Simulation summary

Ir5CoV4 (P4/mmm) by r2SCAN meta-GGA → principal EFG component V_zz at the Co site 3.76 ×10²¹ V/m², η of the EFG at Co 0.00, absolute value of the nuclear quadrupole coupling constant of cobalt 38.2 MHz, highest Co NQR frequency 8.18 MHz
GaPt3Sr2Si4 (P-4m2) by r2SCAN meta-GGA → average Bader volume of Sr 16.9 Å^3, average Bader volume of Pt 25.3 Å^3, average Bader volume of Ga 16.4 Å^3, average Bader volume of Si 14.7 Å^3
Zn4CoBa2 (I4/mmm) by r2SCAN meta-GGA → free-carrier plasma frequency 1.86 eV, r.m.s. Fermi speed 3.04 ×10⁵ m/s, ρ_0 × λ 44.6 ×10⁻¹⁶ Ω m², minimum unscreened plasma frequency 1.69 eV, plasma frequency along the direction where it is highest 2.17 eV, best-axis ρλ 36.0 ×10⁻¹⁶ Ω m²
Zr4PTe5 (C2/m) by r2SCAN+rVV10 → ε′(633 nm) 2.6, imaginary dielectric function ε_2(633 nm) 18